1. fragmentation of gaseous ReO2F2⁺ to ReO2F⁺ and a neutral F atom: ωB97M-V//ωB97X-D3(BJ) (remark: not checked against measurements) dissociation energy at 0 K 5.01 eV
2. gas-phase dissociation SiH(OEt)⁻ → SiH + OEt⁻: ωB97M-V//ωB97X-D3(BJ) (remark: not checked against measurements) dissociation energy at 0 K 3.37 eV
3. gas-phase dissociation Ru(allyl)2(cod)⁻ (rearranged) → Ru(allyl)(cod)⁻ + allyl, cod: 1,5-cyclooctadiene: ωB97M-V//ωB97X-D3(BJ) (remark: not checked against measurements; the ion is at best metastable) dissociation energy at 0 K 1.28 eV
4. dissociation of gaseous Zr(NCO)4⁻ into Zr(NCO)3 and NCO⁻: ωB97M-V//ωB97X-D3(BJ) (remark: not checked against measurements) dissociation energy at 0 K 3.36 eV
5. the gas-phase dissociation CoCl2(OMe2)⁻ (in loosely held pieces) → CoCl2⁻ + Me2O: ωB97M-V//ωB97X-D3(BJ) (remark: not checked against measurements) dissociation energy at 0 K 0.23 eV
6. the gas-phase dissociation SO2H2⁺ → S(O)H2 + O⁺: ωB97M-V//ωB97X-D3(BJ) (remark: not checked against measurements; the ion is at best metastable) dissociation energy at 0 K 6.41 eV
7. gas-phase dissociation Me2SO2⁺ → CH3SO2CH2 + H⁺, parent molecule: dimethyl sulfone: ωB97M-V//ωB97X-D3(BJ) (remark: not checked against measurements) dissociation energy at 0 K 7.42 eV
8. reaction CrF⁻(g) → Cr(g) + F⁻(g): ωB97M-V//ωB97X-D3(BJ) (remark: not checked against measurements) dissociation energy at 0 K 2.55 eV